{"compound": "bare monoclinic HfO2(001)", "system": "surface Hf atom (bonded to 6 O; 0.8 Å below the adsorbate-free surface's top heavy atom) beside intact adsorbed iPrOH, coverage 0.95 per nm²", "method": "HSE06 ΔSCF on r²SCAN+rVV10 geometries", "remark": "its lab check passed, but had no case like this; the surface is metastable, as it has a lower form; its calibration, in a metal, may not carry over; at best metastable, as a reacted form is lower; a bond of the surface opens; less sure for a transition metal in a compound", "Hf 4f7/2 core ionization energy (relative to the vacuum level of the surface with no adsorbate, calibrated using one experimental peak) [eV]": 21.91}